Simulation summary

Cu₂ZnNiTe₄ (space group I-42m) by HSE06 hybrid DFT -> calculated energy gap 0.0 eV
Sr₂AgPtO₆ (space group P2₁/c) by r2SCAN meta-GGA -> calculated energy gap 0.0 eV
Cs₃K₂IrO₆ (space group C2/m) by HSE06 hybrid DFT -> calculated energy gap 1.0 eV
La₂SF₄ (space group P4₂/mnm) by HSE06 hybrid DFT -> calculated energy gap 5.2 eV
K₃CoRh₂Se₆ (space group C2/m) by HSE06 hybrid DFT -> calculated energy gap 1.8 eV
C₆H₃N₅O₆ (space group Pca2₁) by r²SCAN+rVV10 -> calculated energy gap 2.0 eV
PbMg₂Cl₆ (space group P-31m) by HSE06 hybrid DFT -> calculated energy gap 5.3 eV
C₁₀H₁₂N₆O₄S₂ (space group P-1) by HSE06 hybrid DFT -> calculated energy gap 4.4 eV
TaSi (space group Immm) by r2SCAN meta-GGA -> calculated energy gap 0.0 eV
cadmium sulfide (space group R3m) by HSE06 hybrid DFT -> calculated energy gap 2.2 eV; vs measured: CdS (P63mc): band gap 2.4 eV (bulk)
Li2MgTiO4 (space group I-4m2) by HSE06 hybrid DFT -> calculated energy gap 3.5 eV
Ba₂Se₃ (space group I4₁md) by r²SCAN+rVV10 -> calculated energy gap 0.9 eV
Mn₂Pd₅Al (space group Pbam) by r2SCAN meta-GGA -> calculated energy gap 0.0 eV
Ca₄HgSn₂ (space group R-3m) by HSE06 hybrid DFT -> calculated energy gap 0.0 eV
Sr₄As₂O (space group I4/mmm) by HSE06 hybrid DFT -> calculated energy gap 1.8 eV
MgHfGa₂ (space group P4/mmm) by r2SCAN meta-GGA -> calculated energy gap 0.0 eV
Sr2AgAuSb2 (space group P-6m2) by HSE06 hybrid DFT -> calculated energy gap 0.0 eV
Ni₇IrPt₄ (space group P-3m1) by r2SCAN meta-GGA -> calculated energy gap 0.0 eV
Ag6Sn5 (space group C2/c) by r2SCAN meta-GGA -> calculated energy gap 0.0 eV
NbZnGa (space group Amm2) by r2SCAN meta-GGA -> calculated energy gap 0.0 eV
Na₂Mn₂(C₂O₄)₃·2H₂O (space group P2₁/c) by HSE06 hybrid DFT -> calculated energy gap 4.1 eV
KPaBr₅ (space group C2/c) by HSE06 hybrid DFT -> calculated energy gap 3.2 eV
K2BeO2 (space group P21/c) by HSE06 hybrid DFT -> calculated energy gap 4.6 eV
TlCuNpS3 (space group Cmcm) by r2SCAN meta-GGA -> calculated energy gap 0.9 eV